First-principles data

Formula  Symmetry  Case  Method  Remark  Result
monoclinic Sc<sub>2</sub>FeBeSi  C2/m, monoclinic  -  r²SCAN  -  density 3.82 g/cm³; energy above competing phases 127 meV/atom; cohesive energy 4.64 eV/atom; states at Fermi level 0.54 per eV per atom
hexagonal Ba<sub>3</sub>MnS<sub>5</sub>  P6<sub>3</sub>/m, hexagonal  -  r2SCAN+rVV10  -  largest atomic moment 4.35 μB; magnetisation 0.00 T; lead of parallel spins over the best other order -75 meV per magnetic atom
trirutile Al<sub>2</sub>TeO<sub>6</sub>  -  -  GGA-PBE  -  formation energy -2.10 eV per atom
Nb3SeBr7  P3m1  -  r²SCAN  -  net magnetic moment 0.00 μB per atom
tetragonal Li<sub>2</sub>BaAg<sub>2</sub>  I4/mmm, tetragonal  -  r2SCAN+rVV10  -  net magnetic moment 0.00 μB per atom
monoclinic Bi<sub>4</sub>MnSe<sub>7</sub>  C2/m, monoclinic  -  r2SCAN+rVV10  -  theoretical least direct gap 1.08 eV
tetragonal LiMn<sub>2</sub>CuN  P4/mmm, tetragonal  -  GGA-PBE  -  density 5.80 g/cm³; energy above competing phases 54 meV/atom; cohesive energy 3.86 eV/atom; states at Fermi level 0.52 per eV per atom
orthorhombic Sr<sub>2</sub>Os<sub>2</sub>O<sub>7</sub>  Imm2, orthorhombic  -  r²SCAN  -  formation energy -1.99 eV per atom
KRh2Sb2  I4/mmm  no spin  r²SCAN  -  density 6.43 g/cm³; cohesive energy 3.92 eV/atom; states at Fermi level 0.34 per eV per atom
cubic CoNiBe<sub>2</sub>  Fm-3m, cubic  -  PBEsol, Reuss's bound at 300 K  -  Reuss bulk modulus at 300 K by PBEsol 198 GPa
tetragonal CsVF<sub>4</sub>  P4/mbm, tetragonal  -  r2SCAN+U  the magnetic order is undecided  net magnetic moment 0.33 μB per atom
triclinic Ba<sub>3</sub>Si<sub>2</sub>B<sub>6</sub>O<sub>16</sub>  P-1, triclinic  -  r²SCAN  -  energy above competing phases -22 meV/atom
monoclinic CrMn<sub>3</sub>P<sub>4</sub>  Pm, monoclinic  -  r²SCAN  -  formation energy -0.55 eV per atom
monoclinic Tl<sub>2</sub>CoI<sub>4</sub>  P2<sub>1</sub>/m, monoclinic  -  r2SCAN+U+rVV10  -  formation energy -0.53 eV per atom
monoclinic HI  C2/c, monoclinic  -  r2SCAN+D4  -  formation energy 0.00 eV per atom
monoclinic FrTlY<sub>2</sub>Te<sub>4</sub>  P2/m, monoclinic  -  r2SCAN+rVV10  -  formation energy -1.39 eV per atom
Ca2Hg2FeO5  C2/m  -  r2SCAN+U  -  formation energy -1.93 eV per atom
Gd(OH)3  P63/m  U: 5, valence: 3  r2SCAN+U, with Gd³⁺ and U = 5 eV  -  band gap with the 4f electrons by r2SCAN+U 4.32 eV
alpha-B  -  -  AFQMC on the volume (against r2SCAN)  -  correction by AFQMC to the volume 0.0 %
CdI2-type VBr2  P-3m1  -  r2SCAN+U  -  net magnetic moment 0.00 μB per atom
cubic Cs<sub>2</sub>RbAlBr<sub>6</sub>  Fm-3m, cubic  -  a fit to the RPA's screening (on r2SCAN's bands)  -  inverse range of the screening 1.18 Å⁻¹
rhombohedral Sm<sub>2</sub>Zn<sub>6</sub>Sb<sub>7</sub>  R-3m, rhombohedral  -  r²SCAN  -  density 6.18 g/cm³; energy above competing phases 19 meV/atom; states at Fermi level 0.16 per eV per atom
tetragonal RbTl<sub>4</sub>F<sub>5</sub>  I4/m, tetragonal  -  HSEsol  -  theoretical band gap 3.61 eV
orthorhombic Re<sub>2</sub>RuOs  Imm2, orthorhombic  -  r²SCAN  -  net magnetic moment 0.00 μB per atom
NaLi3N4  Pmmm  no spin  r²SCAN  -  volume 10.8 Å³ per atom
AcCdInO4  P4/nmm  -  r²SCAN  -  volume 16.2 Å³ per atom
cubic perovskite RbMgF3  Pm-3m  -  GGA-PBE  -  net magnetic moment 0.00 μB per atom
tetragonal Er<sub>2</sub>Ti<sub>2</sub>ReSi<sub>3</sub>  I4/m, tetragonal  -  r²SCAN  4f moments left out  net magnetic moment 0.00 μB per atom
trigonal CoAlWO<sub>6</sub>  P312, trigonal  -  r²SCAN  -  volume 9.3 Å³ per atom
tetragonal CsRbMgFeF<sub>6</sub>  I-4m2, tetragonal  -  r²SCAN  -  volume 14.6 Å³ per atom
O3-NaCrO<sub>2</sub>  -  -  r2SCAN+U  -  density 4.37 g/cm³
triclinic Rb<sub>2</sub>AgAsS<sub>4</sub>  P-1, triclinic  -  HSE  -  theoretical band gap 2.67 eV